Calculated properties

Crystal & Case & Functional & Remark & E$_{elec}$(PC) rel. to isolated reactants [kJ mol⁻¹] \\
\hline
aqueous cleavage of the Si-Si bond of Si(OH)$_3$-Si(OH)$_3$ (a cluster model of silicon) by water & in neat water with 3 additional explicit waters, associative route & ωB97M-V/SMD//B3LYP-D4 & this method missed its lab check & -191.1 \\
Si–O bond scission in SiF$_3$-OSi(OH)$_3$, a molecular model of SiO$_2$, via acidic hydrolysis with H$_3$O⁺ in water & 1 extra explicit H2O, 1 M etchant, associative mechanism & ωB97M-V/SMD//B3LYP-D4 & this method missed its lab check; with so few waters the separated reactants lie too high, so the etchant seems too reactive & -4.3 \\
the aqueous cleavage of the Sn-O bond of SnF3-OSi(OH)3 (a cluster model of a silicate of Sn) by HF & 3 further explicit waters, etchant at 1 mol/L, a path on which the metal first binds the new group & ωB97M-V/SMD//B3LYP-D4 & this method missed its lab check; includes the metal's uptake of water; the metal may hold too few waters; forms with a further bridge, which can be much lower, were left out & -194.9 \\
Ge-Si bond breaking by HF(aq) in SiGe modeled as a Ge(SiH$_3$)(OH)$_2$-SiH$_3$ cluster & with 6 extra explicit water molecules and 1 M etchant, via an associative route & ωB97M-V/SMD//B3LYP-D4 & this method missed its lab check & -75.9 \\